First-principles data

Task: estimate the r2SCAN result for SrMnAs (P4/nmm) (at 4.5 GPa) (remark: doubtful: the cell isn't fully relaxed).
Answer: DOS within ~0.2 eV of EF 0.779 states/eV per atom, degree of spin polarisation around EF 24.64 % and largest on-site spin moment 3.137 μB

Task: estimate the PBEsol result for InB3N4 (R3m).
Answer: DOS within ~0.2 eV of EF 0.127 states/eV per atom

Q: What does PBEsol give for NiAgCu2 (P2/m)?
A: The DOS within ~0.2 eV of EF is 0.513 states/eV per atom, the mean magnitude of the group velocity on the Fermi surface is 5.076 10⁵ m/s, the G_VRH is 54.85 GPa, the aggregate Young's modulus Y (VRH) is 148.0 GPa, the isotropic Poisson ratio (VRH) is 0.349 and the longitudinal wave velocity of the polycrystalline aggregate is 4.916 km s⁻¹.

Q: What does r2SCAN give for HfWNbC3 (P3m1)?
A: The DOS within ~0.2 eV of EF is 0.339 states/eV per atom.

Q: What does r2SCAN-L give for Ag3InSe2 (R32) (fixed Ag3AuSe2 cell)?
A: The DOS within ~0.2 eV of EF is 0.602 states/eV per atom.

Task: estimate the r2SCAN-L result for CaFe2C2 (I4/mmm) (at 6 GPa).
Answer: DOS within ~0.2 eV of EF 0.565 states/eV per atom

Task: estimate the mTASK result for TiMoMgC (P63mc).
Answer: DOS within ~0.2 eV of EF 0.497 states/eV per atom

Task: estimate the r2SCAN+rVV10 result for antiperovskite Ni3GaC.
Answer: DOS within ~0.2 eV of EF 0.416 states/eV per atom

Q: What does LDA (VWN) give for CeNi2P2 (I4/mmm) (remark: doubtful: the average over energy may be far from the value at the Fermi level itself, and can even change the other way)?
A: The DOS within ~0.2 eV of EF is 1.102 states/eV per atom.

Q: What does PBEsol give for a nanosheet of CuCl2?
A: The DOS within ~0.2 eV of EF is 0.945 states/eV per atom.

Task: estimate the r2SCAN result for Ti2InN MAX phase (+3% equibiaxial strain in (0001), other strain components zero).
Answer: DOS within ~0.2 eV of EF 0.620 states/eV per atom, E(ε) − E(0) 21.91 meV/atom and half-trace of the in-plane stress tensor (compression negative) 7.582 GPa

Q: What does rev-vdW-DF2 give for PdCoO2 delafossite (strained +4.5% in shear between [1-100] and [0001])?
A: The DOS within ~0.2 eV of EF is 0.185 states/eV per atom, the mean magnitude of the group velocity on the Fermi surface is 4.724 10⁵ m/s, the E(ε) − E(0) is 3.792 meV/atom and the τ_shear is 2.659 GPa.